Calculations on the reaction Mo(PhEt)* + O* → Mo* + cyclo[C(CH2CH3)(O)CHCHCHCHCH]* on Mo(321) (PhEt: ethylbenzene) with rev-vdW-DF2 (remark: the saddle is only one stage's, and another may be higher; the barrier may be too low, as DFT didn't follow the whole path; DFT didn't follow the whole path) yield a Mo-C distance in the transition state (breaking bond) of 3.03 Å, a C-O distance in the transition state (forming bond) of 1.52 Å, a magnitude of the transition state's imaginary frequency (rigid slab) of 30 cm-1, a net Bader charge on the adsorbate in the transition state of -1.79 e and a zero-point correction to the forward barrier of 0.05 eV.

Calculations on the reaction Mo(CO)* → Mo* + CO* on Mo/N-terminated β-Mo2N(001) with rev-vdW-DF2 (remark: an earlier saddle may be higher) yield a Mo-C distance in the transition state (breaking bond) of 3.53 Å, a magnitude of the transition state's imaginary frequency (rigid slab) of 60 cm-1, a net Bader charge on the adsorbate in the transition state of -0.67 e and a zero-point correction to the forward barrier of -0.02 eV.

Calculations on the reaction Mo(cyclo[CCHCHCHCHCH])* → Mo* + cyclo[CCHCHCHCHCH]* on Si-terminated hexagonal MoSi2(10-11) with rev-vdW-DF2 (remark: the saddle has no imaginary mode on a rigid slab) yield a Mo-C distance in the transition state (breaking bond) of 3.75 Å, a net Bader charge on the adsorbate in the transition state of -0.62 e and a zero-point correction to the forward barrier of -0.02 eV.

Calculations on the reaction MoH2Cp2* + H* → MoH2(Cp)* + CpH* on Si-terminated Mo3Si(110) with rev-vdW-DF2 (remark: the saddle is only one stage's, and another may be higher; DFT didn't follow the whole path) yield a Mo-C distance in the transition state (breaking bond) of 2.28 Å, a C-H distance in the transition state (forming bond) of 1.84 Å, a magnitude of the transition state's imaginary frequency (rigid slab) of 804 cm-1, a net Bader charge on the adsorbate in the transition state of -0.99 e and a zero-point correction to the forward barrier of -0.13 eV.